Calculated properties

optB88-vdW predicts that Ta₂NbIr intermetallic (P4₂/mmc, #131) (remark: doubtful: it includes the strain energy of another functional's geometry) has an enthalpy of formation of -0.46 eV atom⁻¹.

r²SCAN predicts that the tantalum chromium carbide TaCrC (P3m1, #156) (-0.75% (11-20) biaxial strain) has an electronic DOS in a window of about ±0.2 eV centered on the Fermi energy of 0.419 states/eV per atom, a Fermi-surface average of vF of 4.063 10⁵ m/s, an energy difference ΔE with respect to the unstrained lattice of 2.351 meV/atom and an average in-plane stress (tensile positive) of -4.308 GPa.

GFN1-xTB (tight binding) predicts that rock-salt lead monoselenide (Fm-3m, #225) (-2.4% (110) biaxial strain) has an energy difference ΔE with respect to the unstrained lattice of 17.52 meV/atom and an average in-plane stress (tensile positive) of -4.653 GPa.

r²SCAN gives the strontium iridium iron germanide SrIrFeGe₂ (I-4m2, #119) an electronic DOS in a window of about ±0.4 eV centered on the Fermi energy of 0.580 states/eV per atom, a spin polarization around the Fermi energy of -15.84 %, a max. Γ phonon freq. (computed cell) of 241.6 1/cm and a largest single-site spin moment (m_max) of 2.780 μ_B.

MS2 predicts that the cesium gold bromide Cs₃AuBr₂ (Immm, #71) has a calculated electronic band gap of 3.41 eV.

vdW-DF2 gives the hafnium zirconium vanadium germanide Hf₃ZrV₄Ge₄ (I4mm, #107) an electronic DOS in a window of about ±0.4 eV centered on the Fermi energy of 0.532 states/eV per atom and an alloy formation enthalpy from the P4/nmm parent compounds HfVGe and ZrVGe of 0.499 meV/atom.

LDA predicts that Ni₂CuPb intermetallic (I4/mmm, #139) has a K0 of 174 GPa.

r²SCAN predicts that PtCu2Ga (P4/mmm) has an electronic DOS in a window of about ±0.2 eV centered on the Fermi energy of 0.399 states/eV per atom and a Fermi-surface average of vF of 6.767 10⁵ m/s.

r²SCAN gives RbKAlF5 (Pmmm) (+3% shear strain between [010] and [100]) (remark: without LO-TO splitting) a top zone-centre optical mode of 636 1/cm.

HSE gives Ta₃W₂ intermetallic (I4/mmm, #139) (same cell size and shape as Ta₃Nb₂) a calculated electronic band gap of 0.00 eV.

PET-OMAD-S (machine-learned potential) predicts that VSn intermetallic (P2₁3, #198) has a volume per atom of 17.3 Å3/atom.

TPSS gives rock-salt ZnS (Fm-3m) an electronic DOS in a window of about ±0.2 eV centered on the Fermi energy of 0.131 states/eV per atom.